Calculated properties

crystal, symmetry, theory, magnetic moment [μ_B/atom]
RuLaSiF, P4/nmm, r²SCAN, 0.00